formula	symmetry	method	result
Hf2Rh9Sn	P4/mmm	r2SCAN meta-GGA	electrons per atom (filled shells, Sn 5p) 2.5; band centre from the Fermi level (filled shells, Sn 5p) -4.36 eV
NiSbTe3	C2/m	r2SCAN+rVV10	plasma frequency 2.70 eV; rms Fermi velocity 3.76 ×10⁵ m/s; resistivity times mean free path 28.1 ×10⁻¹⁶ Ω m²; lowest plasma frequency 2.11 eV; highest plasma frequency 3.05 eV; resistivity times mean free path along best axis 23.1 ×10⁻¹⁶ Ω m²
MnSeO3	Pnma	r2SCAN+U	mean spins with what they induce (Mn) 5 μB
rock-salt YTe	Fm-3m	r2SCAN+rVV10	plasma frequency 5.93 eV; rms Fermi velocity 8.28 ×10⁵ m/s; resistivity times mean free path 12.0 ×10⁻¹⁶ Ω m²
YNiIrGe2	I-4m2	r2SCAN meta-GGA	states at the Fermi level per eV per atom of its element (Y 4d) 0.49; states at the Fermi level per eV per atom of its element (Ni 3d) 0.34; states at the Fermi level per eV per atom of its element (Ir 5d) 0.38; states at the Fermi level per eV per atom of its element (Ge 4s) 0.027; states at the Fermi level per eV per atom of its element (Ge 4p) 0.18
CaMg2Ga4	C2/c	r2SCAN meta-GGA	mean Bader charge (Ca) 1.39 e; mean Bader charge (Mg) 1.48 e; mean Bader charge (Ga) -1.09 e
ordered Na0.5Li0.5LaS2	Imma	r2SCAN meta-GGA	distance to the next valence band 0.00 eV
BaLa2CuO5	I4cm	r2SCAN+U	volume 15.3 Å³ per atom
Na2CdSe2	P3m1	r2SCAN+rVV10	calculated band gap 1.06 eV
Pd3Cu2Au7	Fmmm	r2SCAN meta-GGA	states at Fermi level with spin-orbit coupling 0.30 per eV per atom
Y6C2S	C2/m	r2SCAN meta-GGA	colour CIELAB (L*) 64; colour CIELAB (a*) 2; colour CIELAB (b*) 6; colour CIELAB (C*) 6
C8H20F6N4O6PRh2	P-1	r2SCAN+rVV10 shifted to the HSE06 gap	refractive index at 589 nm (at 40° from a) 1.67; refractive index at 589 nm (at 32° from c) 1.71; refractive index at 589 nm (at 34° from b) 2.01